At the r²SCAN ΔSCF on r²SCAN+rVV10 geometries level, a C atom (bonded to H and 2 C, and to W of the surface; C-C 1.43 to 1.46 Å, C-surface W 2.52 Å; one of 3 alike) of intact adsorbed benzene on bare W(110) (coverage 0.88 per nm²) (remark: its lab check passed, but had no case like this) shows a C 1s core-level binding energy (CLBE, Fermi-level reference, aligned to one measured peak) of 284.52 eV.

At the RPBE level, C<sub>2</sub>LuNi in Amm2 (remark: not checked against measurements; the lattice has imaginary phonons at 295 K in one or more functionals) shows a (ρ₀λ)_a, constant mean free path of 10.3 ×10⁻¹⁶ Ω m², a product of bulk resistivity and electron mean free path for current along b, with constant mean free path of 34.4 ×10⁻¹⁶ Ω m², a ρ₀λ product along c (constant mean free path approximation) of 62.3 ×10⁻¹⁶ Ω m² and a direction-averaged ρ₀λ product (constant mean free path approximation) of 21.1 ×10⁻¹⁶ Ω m².